Simulation summary

[GGA-PBEsol] Ca3Ni2Ga3 (P21/m): electronic DOS in a window of about ±0.4 eV centered on the Fermi energy = 0.625 states/eV per atom
[HISS] HfZr2 (P-62m), Ta substituting for Zr (next to 6 Hf and 6 Zr), 25% Ta: electronic DOS in a window of about ±0.4 eV centered on the Fermi energy = 0.798 states/eV per atom
[mBEEF] RuRhAl12 (Amm2): electronic DOS in a window of about ±0.4 eV centered on the Fermi energy = 0.317 states/eV per atom
[r²SCAN] La6CO5 (C2/m): electronic DOS in a window of about ±0.4 eV centered on the Fermi energy = 0.374 states/eV per atom
[r2SCAN+rVV10] CoPdZnO4 (Imma), cadmium-for-zinc substitution, 1 out of 4: electronic DOS in a window of about ±0.4 eV centered on the Fermi energy = 0.130 states/eV per atom, total spin magnetic moment of the cell = 0.003 Bohr magnetons, max. atomic spin moment ms = 0.535 Bohr magnetons
[HSE06] Zr6Al2InN3 (Cmcm): electronic DOS in a window of about ±0.4 eV centered on the Fermi energy = 0.289 states/eV per atom
[GGA-PBEsol] NbVMo6 (P4/mmm), titanium-for-niobium substitution, 1 out of 4: electronic DOS in a window of about ±0.4 eV centered on the Fermi energy = 0.572 states/eV per atom
[HSE06] In6NPSb4 (Pmm2), neutral indium-site vacancy (next to 2 N), periodic cell with 24 atoms: electronic DOS in a window of about ±0.4 eV centered on the Fermi energy = 0.201 states/eV per atom
[optB86b-vdW] TaW3S3Se5 (P1), Bi substituting for W (next to 1 S and 5 Se), 1 in 6: electronic DOS in a window of about ±0.4 eV centered on the Fermi energy = 0.457 states/eV per atom
[GGA-PBEsol] molybdenum mononitride (MoN) (P63/mmc), chlorine-for-nitrogen substitution, doped with 6.25% chlorine: electronic DOS in a window of about ±0.4 eV centered on the Fermi energy = 0.469 states/eV per atom
[r²SCAN] anticotunnite magnesium silicide, tin-for-silicon substitution, 1 out of 16: electronic DOS in a window of about ±0.4 eV centered on the Fermi energy = 0.174 states/eV per atom
[r²SCAN] Nb3Mo (P4/mmm), neutral niobium-site vacancy (next to 8 Nb), periodic cell with 32 atoms: electronic DOS in a window of about ±0.4 eV centered on the Fermi energy = 1.026 states/eV per atom
[GGA-PBEsol] δ-AuSn (P63/mmc), titanium-for-tin substitution, doped with 12.5% titanium: electronic DOS in a window of about ±0.4 eV centered on the Fermi energy = 0.537 states/eV per atom
[HSE06] Au3InBi2 (C2/m) (remark: doubtful): electronic DOS in a window of about ±0.4 eV centered on the Fermi energy = 0.274 states/eV per atom
[HSE06] Cs2WSBr5 (I4mm), phosphorus-for-sulfur substitution, 1 out of 4: electronic DOS in a window of about ±0.4 eV centered on the Fermi energy = 0.232 states/eV per atom
[r²SCAN] Nb2MoCu (P4/mmm): electronic DOS in a window of about ±0.4 eV centered on the Fermi energy = 0.732 states/eV per atom
[r²SCAN] YAg4Al8 (C2/m): electronic DOS in a window of about ±0.4 eV centered on the Fermi energy = 0.275 states/eV per atom
[SCAN+rVV10] V4AlC2P (P-6m2): electronic DOS in a window of about ±0.4 eV centered on the Fermi energy = 0.478 states/eV per atom
[GGA-PBEsol] Ag7Cu (Fm-3m), neutral nitrogen interstitial, periodic cell with 32 atoms: electronic DOS in a window of about ±0.4 eV centered on the Fermi energy = 0.316 states/eV per atom
[SOGGA] Sc3Ru4Si (P4/mmm), neutral Ru-on-Si antisite, 32-atom cell: electronic DOS in a window of about ±0.4 eV centered on the Fermi energy = 0.847 states/eV per atom
[HSE06] Ti5Al2C3 MAX phase, sodium-for-titanium substitution (site 3 of 3), 1 out of 20: electronic DOS in a window of about ±0.4 eV centered on the Fermi energy = 0.298 states/eV per atom
[r2SCAN+rVV10] Y2Pt9Ag (P4/mmm): electronic DOS in a window of about ±0.4 eV centered on the Fermi energy = 0.766 states/eV per atom
[N12] Pd4PtNiGe3 (P1): electronic DOS in a window of about ±0.4 eV centered on the Fermi energy = 0.270 states/eV per atom
[HSE06] famatinite Cu3SbS4, silicon-for-sulfur substitution, 1 out of 16: electronic DOS in a window of about ±0.4 eV centered on the Fermi energy = 0.118 states/eV per atom
[r2SCAN+SOC] CaPt2Zn (C2/m), neutral hydrogen interstitial, periodic cell with 36 atoms: electronic DOS in a window of about ±0.4 eV centered on the Fermi energy = 0.330 states/eV per atom
[r²SCAN] Co2PdNi5 (R3m): electronic DOS in a window of about ±0.4 eV centered on the Fermi energy = 1.090 states/eV per atom, spin polarisation near the Fermi level = -73.18 %, max. atomic spin moment ms = 1.976 Bohr magnetons
[r²SCAN] Sr2Rh2Ga3 (C2/m), cobalt-for-rhodium substitution, 1 out of 8 (remark: doubtful: the cells may differ in a second way, such as a distortion that only some of them made, so their differences needn't come from the stated change): electronic DOS in a window of about ±0.4 eV centered on the Fermi energy = 0.424 states/eV per atom
[HSE06] MoW2Mn6Si3 (C2/m): electronic DOS in a window of about ±0.4 eV centered on the Fermi energy = 0.142 states/eV per atom, modulus of rigidity (Hill average) = 181.5 GPa, Hill-averaged Young's modulus = 451.8 GPa, maximum phonon frequency at Γ (simulation cell) = 371.4 1/cm, alloy formation enthalpy from the P4/mmm parent compounds WMn2Si and MoMn2Si = 0.740 meV per atom, Poisson's ratio (Hill) = 0.244
[r²SCAN] RbAmCO5 (P63/mmc), neutral carbon-site vacancy, periodic cell with 48 atoms (remark: doubtful): electronic DOS in a window of about ±0.4 eV centered on the Fermi energy = 0.191 states/eV per atom, spin polarisation near the Fermi level = 89.18 %
[vdW-DF-C09] AuAl (Cmcm): electronic DOS in a window of about ±0.4 eV centered on the Fermi energy = 0.252 states/eV per atom
[r2SCAN+SOC] TiAuZnGa (Pmmm), neutral gallium antisite on the gold site, periodic cell with 32 atoms: electronic DOS in a window of about ±0.4 eV centered on the Fermi energy = 0.517 states/eV per atom
[r²SCAN] LaZn5Ga7 (C2) (remark: doubtful): electronic DOS in a window of about ±0.4 eV centered on the Fermi energy = 0.336 states/eV per atom